DFT results

SG4 predicts that Pt at the Ni position in WNi3 intermetallic (space group Pm-3n, #223) (8.33% Pt) has a near-Fermi-level density of states (DOS, window half-width ≈ 0.4 eV) of 0.401 states/eV per atom. PBEsol gives Si at the N position (site 1 of 3) in Al5InN3P3 (space group P3m1, #156) (1 in 12) a near-Fermi-level density of states (DOS, window half-width ≈ 0.4 eV) of 0.059 states/eV per atom. PBEsol gives scandium tin selenide (Sc4SnSe3) (space group Cmmm, #65) a near-Fermi-level density of states (DOS, window half-width ≈ 0.4 eV) of 0.467 states/eV per atom. r2SCAN gives the neutral H interstitial in BaRh2Zn intermetallic (space group R3m, #160) (32-atom cell) a near-Fermi-level density of states (DOS, window half-width ≈ 0.4 eV) of 0.742 states/eV per atom. optB88-vdW predicts that Nb2W2S5Te3 (space group P3m1) has a near-Fermi-level density of states (DOS, window half-width ≈ 0.4 eV) of 0.487 states/eV per atom. r2SCAN gives the neutral H interstitial in CrMnFeGa intermetallic (space group F-43m, #216) (32-atom cell) a near-Fermi-level density of states (DOS, window half-width ≈ 0.4 eV) of 0.703 states/eV per atom. HISS predicts that Rh at the Co position in lanthanum cobalt carbide (LaCoC2) (space group Amm2, #38) (1 in 8) has a near-Fermi-level density of states (DOS, window half-width ≈ 0.4 eV) of 0.069 states/eV per atom. PBEsol gives Al substituting for B (site 3 of 3) in Ti2B3 (space group C2/c) (1 in 30) a near-Fermi-level density of states (DOS, window half-width ≈ 0.4 eV) of 0.338 states/eV per atom. PBEsol predicts that AsGaIn2P2 (space group P-3m1, #164) has a near-Fermi-level density of states (DOS, window half-width ≈ 0.4 eV) of 0.458 states/eV per atom. PBEsol predicts that MgYRh intermetallic (space group Pnma, #62) has a near-Fermi-level density of states (DOS, window half-width ≈ 0.4 eV) of 0.522 states/eV per atom, a Voigt–Reuss–Hill shear modulus of 32.75 GPa, an isotropic Young's modulus in the Voigt–Reuss–Hill (VRH) scheme of 87.43 GPa, a Poisson's ratio (Hill) of 0.335, a longitudinal wave speed c_L in a polycrystal of 4.700 km/s and a transverse acoustic velocity v_T in polycrystalline form of 2.342 km/s. r2SCAN gives Hf at the Ti position (next to 2 As, 3 Ga and 10 Ti) in titanium gallium arsenide (Ti10Ga3As3) (space group P-62m, #189) (1 in 20) a near-Fermi-level density of states (DOS, window half-width ≈ 0.4 eV) of 0.679 states/eV per atom. HSE06 gives a neutral Al vacancy (5-fold site) in BaPtAl6 (space group P4/mmm) (32-atom cell) a near-Fermi-level density of states (DOS, window half-width ≈ 0.4 eV) of 0.276 states/eV per atom. PBEsol predicts that a neutral Y vacancy (next to 12 Ni and 4 Y) in Y3HfNi8 intermetallic (space group R3m, #160) (36-atom cell) has a near-Fermi-level density of states (DOS, window half-width ≈ 0.4 eV) of 0.786 states/eV per atom. LDA predicts that Zr3C2O (space group C2/m) has a near-Fermi-level density of states (DOS, window half-width ≈ 0.4 eV) of 0.270 states/eV per atom. LDA predicts that titanium selenide (Ti2Se) (space group C2/m, #12) has a near-Fermi-level density of states (DOS, window half-width ≈ 0.4 eV) of 0.979 states/eV per atom. rev-vdW-DF2 predicts that L11 PtCu (space group R-3m) has a near-Fermi-level density of states (DOS, window half-width ≈ 0.4 eV) of 0.575 states/eV per atom. HSE12s gives a neutral Hf antisite on the Rh site in HfRh2Ga intermetallic (space group P4/mmm, #123) (32-atom cell) a near-Fermi-level density of states (DOS, window half-width ≈ 0.4 eV) of 0.342 states/eV per atom. SCAN+rVV10 gives Pt2Se5Ta2Te3 (space group P3m1, #156) a near-Fermi-level density of states (DOS, window half-width ≈ 0.4 eV) of 0.377 states/eV per atom. r2SCAN gives Ba substituting for La in LaMnNP (space group P4/nmm) (1 in 8) a near-Fermi-level density of states (DOS, window half-width ≈ 0.4 eV) of 0.189 states/eV per atom, a spin polarization near E_F of 14.28 %, a net μ_spin per cell of 14.6 Bohr magnetons and a maximum spin magnetic moment on a single atom of 2.038 Bohr magnetons. LDA predicts that the neutral O interstitial in hafnium ditelluride (space group P63mc, #186) (24-atom cell) has a near-Fermi-level density of states (DOS, window half-width ≈ 0.4 eV) of 0.211 states/eV per atom. OFR2 gives a neutral Pd vacancy (site 2 of 3) in Ca4RhPd3 intermetallic (space group P4/mmm, #123) (32-atom cell) a near-Fermi-level density of states (DOS, window half-width ≈ 0.4 eV) of 0.394 states/eV per atom. PBEsol predicts that La5ZnPb3 intermetallic (space group P63/mcm, #193) has a near-Fermi-level density of states (DOS, window half-width ≈ 0.4 eV) of 1.142 states/eV per atom. optB88-vdW predicts that La4SbAs2Te (space group P2/m) has a near-Fermi-level density of states (DOS, window half-width ≈ 0.4 eV) of 0.342 states/eV per atom. PBEsol predicts that ScPtGa intermetallic (space group P31m, #157) has a near-Fermi-level density of states (DOS, window half-width ≈ 0.4 eV) of 0.570 states/eV per atom. HSE06 gives Pb at the Al position (site 3 of 3) in RuNi4Al5 intermetallic (space group P4/mmm, #123) (1 in 20) a near-Fermi-level density of states (DOS, window half-width ≈ 0.4 eV) of 0.280 states/eV per atom. r2SCAN+D3(BJ)-ATM predicts that Hg substituting for Ga in ZrCu2Ga (space group Fm-3m) (1 in 8) has a near-Fermi-level density of states (DOS, window half-width ≈ 0.4 eV) of 0.269 states/eV per atom. mBEEF gives barium vanadium oxide (Ba5V5O14) (space group P-3m1, #164) a near-Fermi-level density of states (DOS, window half-width ≈ 0.4 eV) of 0.259 states/eV per atom, a spin polarization near E_F of 98.82 % and a maximum spin magnetic moment on a single atom of 2.119 Bohr magnetons. SG4 predicts that a neutral Sc antisite on the Hf site in scandium hafnium nitride (ScHf3N2) (space group P-3m1, #164) (36-atom cell) has a near-Fermi-level density of states (DOS, window half-width ≈ 0.4 eV) of 0.716 states/eV per atom. r2SCAN predicts that a neutral native C interstitial in CO2Ti6 (space group P-31m, #162) (27-atom cell) has a near-Fermi-level density of states (DOS, window half-width ≈ 0.4 eV) of 0.672 states/eV per atom. HSE06 predicts that Sb at the Te position in a sheet of S3TaTeW (1 in 6) has a near-Fermi-level density of states (DOS, window half-width ≈ 0.4 eV) of 0.323 states/eV per atom. LDA gives platinum telluride (Pt2Te3) (space group R-3m, #166) a near-Fermi-level density of states (DOS, window half-width ≈ 0.4 eV) of 0.362 states/eV per atom. r2SCAN gives a neutral Ir antisite on the Ca site in calcium iridium silicide (CaIr4Si2) (space group P42/mnm, #136) (28-atom cell) a near-Fermi-level density of states (DOS, window half-width ≈ 0.4 eV) of 0.654 states/eV per atom.